{"formula": "(001)-oriented BaAg4Sb2 surface", "sg": "P42/mnm", "case": "11.2 Å film", "xc": "PBEsol", "density of states within about 0.2 eV of the Fermi level [states/eV per atom]": 0.255}
{"formula": "TiRh5Zn2", "sg": "I4/mmm", "case": "(100) surface, 5.9 Å film", "xc": "HSE12", "density of states within about 0.2 eV of the Fermi level [states/eV per atom]": 0.604}
{"formula": "Sc3RhNi2Sn3", "case": "thin (10-10)-oriented layer, about 13 Å thick (on the ordered crystal's own axes), with Ti for the outermost Sc", "xc": "PBEsol", "density of states within about 0.2 eV of the Fermi level [states/eV per atom]": 0.665, "spin polarisation near the Fermi level [%]": 4.90, "largest spin moment on one atom [μB]": 0.480}
{"formula": "Pt3Ag2", "sg": "R-3m", "case": "(0001) surface, 11.7 Å film", "xc": "rev-vdW-DF2", "density of states within about 0.2 eV of the Fermi level [states/eV per atom]": 0.631}
{"formula": "(100)-oriented NbRu5 surface", "sg": "Cmmm", "case": "7.6 Å film", "xc": "WC", "remark": "doubtful: the average over energy may be far from the value at the Fermi level itself, and can even change the other way", "density of states within about 0.2 eV of the Fermi level [states/eV per atom]": 1.413}
{"formula": "Ti2Se3", "sg": "R-3c", "xc": "SCAN+rVV10", "density of states within about 0.2 eV of the Fermi level [states/eV per atom]": 0.589}
{"formula": "(010)-oriented InBi surface", "sg": "Pmmn", "case": "14.1 Å film", "xc": "r2SCAN", "remark": "doubtful", "density of states within about 0.2 eV of the Fermi level [states/eV per atom]": 0.497}
{"formula": "(110)-oriented Li2CdGe surface", "sg": "Fm-3m", "case": "4.5 Å film", "xc": "LDA", "density of states within about 0.2 eV of the Fermi level [states/eV per atom]": 0.322}
{"formula": "(10-11)-oriented RuRh4 surface", "sg": "R-3m", "case": "6.9 Å film", "xc": "r2SCAN+SOC", "density of states within about 0.2 eV of the Fermi level [states/eV per atom]": 1.392}
{"formula": "(101)-oriented Au2SiTe4 surface", "sg": "I-42m", "case": "10.4 Å film", "xc": "r2SCAN+SOC", "density of states within about 0.2 eV of the Fermi level [states/eV per atom]": 0.622}
{"formula": "Mn2Au3Al", "sg": "P4mm", "xc": "PBEsol", "density of states within about 0.2 eV of the Fermi level [states/eV per atom]": 0.587, "spin polarisation near the Fermi level [%]": -47.32, "largest spin moment on one atom [μB]": 3.955}
{"formula": "(110)-oriented Mg2PdBi surface", "sg": "P4/mmm", "case": "9.3 Å film", "xc": "HSE06", "remark": "doubtful", "density of states within about 0.2 eV of the Fermi level [states/eV per atom]": 0.404}
{"formula": "(101)-oriented Sr4Zn surface", "sg": "I4/m", "case": "3.7 Å film", "xc": "r2SCAN", "density of states within about 0.2 eV of the Fermi level [states/eV per atom]": 1.149}
{"formula": "(110)-oriented Nb2VMo surface", "sg": "Fm-3m", "case": "8.9 Å film", "xc": "HSE06", "density of states within about 0.2 eV of the Fermi level [states/eV per atom]": 0.815}
{"formula": "(010)-oriented Sr4Ca3Au2 surface", "sg": "C2/m", "case": "4.1 Å film", "xc": "r2SCAN+D4", "remark": "doubtful", "density of states within about 0.2 eV of the Fermi level [states/eV per atom]": 0.540}
{"formula": "TiPtGe2", "sg": "Pmc21", "xc": "rev-vdW-DF2", "density of states within about 0.2 eV of the Fermi level [states/eV per atom]": 0.574}